Calculated properties

ωB97M-V//r2SCAN+rVV10 run on low-cristobalite SiO2(101) with 4.9 single silanol groups per square nanometre, reaction O-SiMe2(NMe2)* + N2O → O-SiMe(NMe2)(OMe)* + N2 (oxidant's insertion; following O-H* + SiMe2(NMe2)2 → O-SiMe2(NMe2)* + HNMe2; the grafted Si is bonded to one O of the surface), surface supercell of 1.63 nm² (remark: not checked against measurements) finished: adsorption energy before reaction (negative if bound) = -0.28 eV, reaction energy (from the separated reactants to the separated products) = -3.52 eV, reaction energy (from the separated reactants to the separated products, at the best site found) = -3.67 eV, reaction energy (from the separated reactants to the adsorbed products, before desorption) = -3.69 eV, desorption energy of the gaseous product = 0.17 eV
rev-vdW-DF2//r2SCAN+rVV10 run on fluorinated α-Al2O3(0001), with 15.3 F per nm², ligand transfer F* + TiCl4 → Cl* + TiFCl3, which hands Cl to a top Al atom (originally bonded to 3 O and 3 F), 1.37 nm² cell (remark: not checked against measurements) finished: adsorption energy before reaction (negative if bound) = -0.28 eV, reaction energy (from the separated reactants to the separated products, in the surface's lowest form found) = 0.90 eV
HSE06-D3(BJ)//r2SCAN+rVV10 run on otherwise hydrogen-terminated 4H-SiC(000-1) surface, reaction H(g) + SiH2Cl* → SiH2* + HCl(g) (abstraction by a radical) at a surface C atom, with H bonded to a neighboring C, cell area 0.98 nm² (remark: not checked against measurements) finished: adsorption energy before reaction (negative if bound) = -0.04 eV, reaction energy (from the separated reactants to the separated products) = 0.28 eV, reaction energy (from the separated reactants to the adsorbed products, before desorption) = 0.09 eV, desorption energy of the gaseous product = 0.19 eV
RPBE//r2SCAN+rVV10 run on Ge(111), with one Cl on each top Ge atom, etch step (*Ge)3GeCl + Cl(g) → (*Ge)2GeCl2 + *Ge• (Cl• breaking the Ge-Ge back bond), 1.25 nm² cell (remark: not checked against measurements; without the halogen atom's spin-orbit coupling) finished: adsorption energy before reaction (negative if bound) = -0.11 eV